HfTi2Cr3Ge3 (space group Amm2)
functional: PBEsol
density: 8.20 g/cm3
E<sub>hull</sub> (compound itself excluded from the hull): 110 meV/atom
electronic density of states at the Fermi level N(E<sub>F</sub>): 0.71 per eV per atom

Sn<sub>5</sub>In<sub>3</sub>Li<sub>3</sub> (space group #111), (111) face
functional: r²SCAN+rVV10
surface energy: 0.62 J m-2

LiLu(NO3)4 (space group P1)
functional: G₀W₀@r²SCAN
minimum over k of E<sub>c</sub>(k) − E<sub>v</sub>(k) in r2SCAN-based G0W0: 8.85 eV
difference between the direct and fundamental band gaps (G0W0 from r2SCAN): 0.00 eV

CoFe<sub>2</sub>Nb<sub>3</sub>C (space group #227)
functional: r2SCAN
mean atomic volume: 13.6 Å³/atom

SnPdGe (space group #156)
functional: r2SCAN
density: 7.79 g/cm3
E<sub>hull</sub> (compound itself excluded from the hull): 25 meV/atom
cohesive energy of the solid: 4.06 eV atom⁻¹
electronic density of states at the Fermi level N(E<sub>F</sub>): 0.34 per eV per atom

BaCa2LaMnFeNb2O12 (space group Cc)
functional: r2SCAN
rigidity modulus: 69 GPa
E-modulus: 176 GPa

Ru<sub>3</sub>CoMg<sub>6</sub> (space group #155)
functional: r2SCAN
mean atomic volume: 16.4 Å³/atom

FeNb<sub>2</sub> (space group #136)
functional: PBEsol
density: 8.86 g/cm3
E<sub>hull</sub> (compound itself excluded from the hull): 41 meV/atom
electronic density of states at the Fermi level N(E<sub>F</sub>): 1.02 per eV per atom

C<sub>14</sub>H<sub>6</sub>N<sub>6</sub>Se (space group #2)
functional: r²SCAN+D4
bulk elastic modulus: 16 GPa

Mo<sub>2</sub>SnSe<sub>5</sub> (space group #149)
functional: r²SCAN+rVV10
net magnetization: 0.00 μB per atom

stannite HgCu<sub>2</sub>SiTe<sub>4</sub>
functional: HSE06 with spin-orbit coupling
calculated E<sub>gap</sub>: 0.61 eV

Fe<sub>9</sub>Hf<sub>2</sub>Th (space group #166)
functional: r2SCAN
mean atomic volume: 14.8 Å³/atom

NiPtS2 (space group C2/m)
functional: r²SCAN+rVV10
calculated E<sub>gap</sub>: 0.26 eV

WNbS<sub>4</sub> (space group #187)
functional: r2SCAN
calculated E<sub>gap</sub>: 0.00 eV

OsSb<sub>2</sub>O<sub>6</sub> (space group #2)
functional: r2SCAN
density: 7.74 g/cm3
E<sub>hull</sub> (compound itself excluded from the hull): 25 meV/atom
cohesive energy of the solid: 4.69 eV atom⁻¹

ScMnCdHoO<sub>6</sub> (space group #2)
functional: r²SCAN+U
remark: 4f moments left out
largest local moment: 2.62 Bohr magnetons
spontaneous magnetization: 0.00 T
energy advantage of parallel spin alignment over the best alternative arrangement: -3 meV per magnetic atom